DFT results

Crystal & Symmetry & Case & Theory & Result \\
\hline
InGa2AlO6 & R3, #146 & neutral gallium vacancy (V_Ga) (site 2 of 2), 40-atom simulation cell & PBEsol & total magnetization of the cell 3 μB; largest local magnetic moment (spin contribution) 0.339 μB \\
Zn3SeTe2 & C222, #21 & - & HSE06@PBE & theoretical bandgap energy 1.99 eV \\
CdI2-type magnesium diiodide & P-3m1, #164 & isolated sheet, 1 monolayer & LDA & electron affinity χ 2.90 eV \\
ordered TiSi0.5Ge0.5 & C2/m, #12 & silicon-site arsenic (As_Si), 14.3% As substitution & r2SCAN & lattice parameter along the a axis 5.865 Å; cell length b 7.415 Å; cell length c 2.930 Å; mean dopant–neighbour distance over the 12 closest atoms 2.887 Å; change in average atomic volume 1.564 % \\